{"formula": "polar o-phase (Pca21) ZrO2 (110) film with 4 layers of metal ions and vacuum on both sides", "case": "without surface passivation, polar axis along [001]", "xc": "LDA on r2SCAN+rVV10 geometries", "remark": "not checked against measurements", "surface energy per unit area (mean of both faces) [J/m^2]": 1.65, "energy above the bulk monoclinic (P21/c) polymorph [meV per cation]": 994.9, "E_rel of the parent crystal (reference: bulk monoclinic P21/c) [meV per cation]": 40.1, "absolute vacuum-level difference between the two surfaces [eV]": 0.00}
{"formula": "cubic dysprosium oxide", "case": "chlorine interstitial (Cl_i)", "xc": "r2SCAN meta-GGA", "remark": "the guest may have taken a host atom's site", "r_min(Cl–Dy), charge state q = 0 [Å]": 2.46}
{"formula": "reaction CCCC* → 2 C2* on Si-terminated MnP-type RhSi(011) (axes b < a < c)", "xc": "harmonic transition-state theory on RPBE//rev-vdW-DF2", "base-10 logarithm of the forward reaction rate constant in s⁻¹ at 200 °C": -11.4, "base-10 logarithm of the forward reaction rate constant in s⁻¹ at 300 °C": -7.2, "base-10 logarithm of the forward reaction rate constant in s⁻¹ at 400 °C": -4.3, "lg(k_rev/s⁻¹) at 300 °C, site-normalised, unit coverages": 0.4}
{"formula": "free pair of neutral xenon and gold atoms", "case": "collision: head-on, energy: CM frame, electronic state: lowest found", "xc": "scalar-relativistic CCSD(T)", "remark": "not checked against measurements", "r_min at 1 eV [Å]": 2.329, "r_min at 3 eV [Å]": 2.105, "r_min at 10 eV [Å]": 1.838, "r_min at 30 eV [Å]": 1.579, "r_min at 100 eV [Å]": 1.292, "r_min at 300 eV [Å]": 1.042}
{"formula": "polar orthorhombic Hf0.5Zr0.5O2 (space group 29) with cation-site Ca at 3.12% and compensating O vacancies on 1.56% of the O sublattice", "case": "ε_biax = -3%, (111) film, one Zr16Hf15CaO63 SQS, monodomain, axes: 1 long, 3 along P (P = 0 in fluorite)", "xc": "DFT (PBEsol)", "remark": "not checked against measurements", "e33 [C/m2]": -2.29, "e31 [C/m2]": -0.70, "e32 [C/m2]": -1.97, "e15 [C/m2]": -0.05, "e24 [C/m2]": 0.80}
{"formula": "amorphous multicomponent oxide with In, Ga and Zn cations in a mole ratio of 3:1:2", "case": "Zn atom (neighbours O at 1.95, 1.96, 2.00 and 2.08 Å; nearest metal Zn at 2.97 Å; 2.32 Å from the defect) at interstitial H (charge +1; as a hydroxyl; nearest metals Zn at 2.3 Å, Zn at 2.3 Å, In at 2.6 Å, In at 2.9 Å and In at 3.0 Å)", "xc": "r2SCAN ΔSCF", "remark": "not checked against measurements; a learned potential made the glass; without the cell's charged background, about 0.2 eV higher per unit of positive charge", "Zn 2p BE shift vs. mean Zn BE of the defect-free film [eV]": 0.41}
{"formula": "α-cristobalite SiO2(101) surface with 4.9 single silanols/nm²", "case": "etch step (*O)Si(OH)3 + HF(g) → *OH + SiF(OH)3(g) (HF breaking the last Si-O back bond; once the site has reacted with 2 H2O), 1.63 nm² surface cell", "xc": "HSE06-D3(BJ)//r2SCAN+rVV10", "remark": "r2SCAN+rVV10 missed its lab check on barriers", "activation energy from the adsorbed state [eV]": 1.61, "E(TS) − E(separated reactants) [eV]": 0.90, "reverse barrier height measured from the adsorbed product state [eV]": 1.70}
{"formula": "fluorinated m-ZrO2(-111) with 18.0 F/nm²", "case": "reaction Zr* + 4 F* + 2 H(Me2amd)(g) → Zr vacancy + ZrF2(Me2amd)2(g) + 2 HF(g) (Me2amd = N,N'-dimethylacetamidinate) at a top Zr atom (originally bonded to already come out onto the surface, 6.4 Å from its site, and has 6 F), restructured surface, 1.33 nm² supercell", "xc": "RPBE//r2SCAN+rVV10", "remark": "r2SCAN+rVV10 missed its lab check on which materials etch; the surface has many rebuilt forms, and lower ones may exist; the surface is metastable, as it has a lower form", "total reaction energy per atom removed [eV]": 2.31}
{"formula": "SiBr4 adsorbed on bare RuAl(110)", "case": "coverage 1.00 per nm², intact", "xc": "r2SCAN+rVV10", "remark": "at best metastable, as a reacted form is lower in r2SCAN+rVV10", "min. d(Br–Ru), adsorbate Br to surface Ru [Å]": 2.65, "largest change in bromine-silicon bond length on adsorption [Å]": 0.047}
{"formula": "Al-doped monoclinic HfO2 (P21/c) with Al on 6.25% of cation sites and charge-compensating vacancies on 1.56% of O sites", "case": "stress-free, Hf30Al2O63 SQS supercell, one configuration", "xc": "r2SCAN meta-GGA", "remark": "not checked against measurements", "mean electronic dielectric constant": 4.44}
{"formula": "strontium-doped ZrO2, antipolar orthorhombic phase (Pbca), 3.12% of cation sites doped, 1.56% of oxygen sites vacant as compensation", "case": "-2% biaxial strain relative to the polar phase's (111) plane, lowest-energy orientation for this phase, one Zr31SrO63 SQS cell", "xc": "r2SCAN+rVV10", "effective coordination number of strontium": 6.1, "average bond length of Sr [Å]": 2.441, "effective coordination number of zirconium": 6.7, "average bond length of Zr [Å]": 2.133, "effective coordination number of oxygen": 3.4, "average bond length of O [Å]": 2.134}
{"formula": "zirconium nitride (ZrN)", "sg": "#225", "case": "aluminum diffusion by exchange with a vacancy, substituting for N, as a complex with a vacant N site", "xc": "r2SCAN meta-GGA", "remark": "not checked against measurements; activation energies built on it missed their lab check", "migration barrier in all three dimensions [eV]": 2.56, "maximum saddle-point energy of the dopant-moving jumps, with the lowest dopant–vacancy pair as zero [eV]": 2.53}
{"formula": "amorphous In-Ga-Zn oxide (In:Ga:Zn = 1:3:2)", "case": "In atom (neighbours O at 2.10, 2.12, 2.14, 2.16, 2.20 and 2.48 Å; nearest metal Ga at 2.93 Å; 4.51 Å from the defect) at an O vacancy (charge +1; the missing O was bonded to 1 Ga and 3 Zn; nearest metals Zn at 1.4 Å, Ga at 1.6 Å, Ga at 3.2 Å, Zn at 3.2 Å and Ga at 3.6 Å)", "xc": "r2SCAN meta-GGA", "remark": "a learned potential made the glass; this form is never the stable one in HSE06", "s contribution to the local spin moment in the PAW sphere [electrons]": 0.001, "p spin population ρ_p inside the atom's PAW sphere [electrons]": 0.000, "d component of the site-projected spin magnetisation (PAW sphere) [electrons]": 0.000}
{"formula": "cleavage of the Si–N bond of the silicon nitride cluster model Si(NH2)2F-NHSiH3 by H3PO4 in aqueous solution", "case": "extra explicit waters: 3, etchant: 1 M, mechanism: associative", "xc": "PBE0-D3(BJ)/SMD//B3LYP-D4", "remark": "this method missed its lab check", "Gibbs free energy of the reactant complex relative to the separated reactants at 25 °C [kJ mol⁻¹]": -0.2, "free energy of the Si–O bond-forming transition state TS1 relative to the isolated reactants at 25 °C [kJ mol⁻¹]": 7.3, "ΔG of the first intermediate (adduct) vs. separated reactants at 25 °C [kJ mol⁻¹]": -37.3, "ΔG(separated reactants → TS2) at 25 °C with 2 H transfers in TS2 [kJ mol⁻¹]": -26.7, "G_rel of intermediate 2 (adduct, 25 °C, reference: reactants at infinite separation) [kJ mol⁻¹]": -59.9, "Gibbs energy of the third activated complex (Si-O bond forming) minus the summed Gibbs energies of the individual reactants at 25 °C [kJ mol⁻¹]": -31.2}
{"formula": "LaGaBi2", "sg": "P6/mmm", "case": "r2SCAN structure", "xc": "HSE06 hybrid DFT", "remark": "without dispersion, so weakly bound layers or chains may lie too far apart", "v_F (Fermi-surface average) [×10⁵ m/s]": 8.14}
{"formula": "Mo3Si", "sg": "Pm-3n", "xc": "RPBE + defect scattering theory", "remark": "not checked against measurements", "Δρ_0 per at.% excess Mo, Mo_Si antisite-compensated, dilute limit [μΩ cm]": 24.3, "Δρ_0 per at.% excess Si, Si_Mo antisite-compensated, dilute limit [μΩ cm]": 14.5}
{"formula": "rock-salt tin monophosphide", "case": "r2SCAN-relaxed structure", "xc": "LAK", "areal ballistic conductance for transport normal to the (001) plane [×10¹⁵ S/m²]": 0.710, "areal ballistic conductance for transport normal to the (110) plane [×10¹⁵ S/m²]": 0.812, "areal ballistic conductance for transport normal to the (111) plane [×10¹⁵ S/m²]": 0.855}
{"formula": "gallium phosphide (GaP)", "case": "arsenic interstitial (As_i), in the lowest-energy configuration along its migration path", "xc": "r2SCAN meta-GGA", "remark": "a rival form or path lies close; not checked against measurements", "lowest eigenvalue of the elastic dipole tensor in charge state -1, with the Fermi level at the VBM (positive for lattice expansion) [eV]": 10.7, "middle eigenvalue of the elastic dipole tensor, charge state -1, E_F at the valence band maximum (positive for lattice expansion) [eV]": 13.7, "highest principal component of the elastic dipole tensor, P_max (charge state -1, Fermi level at the valence band maximum, positive for expansion of the host) [eV]": 21.0}
{"formula": "clean Mo(110)", "case": "reaction C2H5S* + H2 → C2H6S + H* at a full inhibitor layer of diethyl sulfide (bound by Et2S → C2H5S* + C2H5*; 2.6 per nm²), 1.54 nm² supercell", "xc": "rev-vdW-DF2//r2SCAN+rVV10", "remark": "r2SCAN+rVV10 missed its lab check on layers' densities and losses; the reference surface relaxed to a lower form; the saddle may be that of another motion", "activation barrier from the adsorbed state [eV]": 0.58, "apparent barrier (transition state vs. separated reactants) [eV]": 0.51, "max ΔE‡ from a minimum on the path [eV]": 1.63}
{"formula": "AlMe2Cl adsorbed on bare amorphous HfO2", "case": "not dissociated, surface concentration 0.84E14 cm-2", "xc": "rev-vdW-DF2//r2SCAN+rVV10", "remark": "not checked against measurements; one small patch, and a learned potential made the glass; counts from the monomer, though the vapour can be largely dimers", "adsorbate binding energy E_b (more negative = stronger binding) [eV]": -2.89}
{"formula": "amorphous Ta2O5 with 4.7 OH per nm²", "case": "reaction O-H* + MoCl5 → O-MoCl4* + HCl at a full inhibitor layer of aniline (bound by aniline + OH* → C6H6N* + H2O; 3.9 per nm²), less one molecule per cell,, 1.27 nm² cell", "xc": "rev-vdW-DF2//r2SCAN+rVV10", "remark": "not checked against measurements; one patch of a glass that a learned potential made; the adsorbed precursor is ionized, so this holds only at about one per cell; the slab has a lower form", "activation barrier from the adsorbed state [eV]": 0.92}
{"formula": "cleavage of the Al–CH3CH(CH2)CH3 bond in adsorbed Al(CH3CH(CH2)CH3)Cl2, yielding AlCl2* + CH3CH(CH2)CH3*, on Al/Sc-terminated Al3Sc(111)", "xc": "harmonic transition-state theory on rev-vdW-DF2", "remark": "this method missed its lab check on barriers", "base-10 logarithm of the forward reaction rate constant in s⁻¹ at 200 °C": 3.2, "base-10 logarithm of the forward reaction rate constant in s⁻¹ at 300 °C": 4.9, "base-10 logarithm of the forward reaction rate constant in s⁻¹ at 400 °C": 6.0, "lg(k_rev/s⁻¹) at 300 °C, site-normalised, unit coverages": 7.1, "log10 of the reaction probability per gas-surface collision at 300 °C": 0.0}
{"formula": "W(110) with 3.5 F/nm² on the terrace", "case": "etch step *WO + *F → WOF(g) (the W is an adatom, and takes F from the terrace), 1.13 nm² surface cell", "xc": "rev-vdW-DF2//r2SCAN+rVV10", "remark": "not checked against measurements; a higher saddle may lie on the way; the open-shell product is less sure; the saddle may be that of another motion", "maximum energy climb along the path through desorption, from any state to a later one [eV]": 6.29}
{"formula": "CH* on CoSi2(111) (Si-terminated) with 8.1 O per nm² pre-adsorbed", "case": "surface cell area 1.12 nm²", "xc": "rev-vdW-DF2", "remark": "the surface itself rearranges; the layer rearranges into a lower form than its reference; an adsorbed state may be short-lived; the layer has a lower arrangement that the search missed; the search may have missed a lower arrangement of the layer; may include a further rebuilding of the surface", "total net Bader charge summed over the adsorbate atoms [e]": -1.39, "ΔΦ (after minus before adsorption) [eV]": 0.06, "highest harmonic wavenumber of the adsorbate [cm-1]": 2949}